compound, symmetry, theory, enthalpy of formation [eV per atom]
Li3SrAlO4, P1, r2SCAN+rVV10, -2.7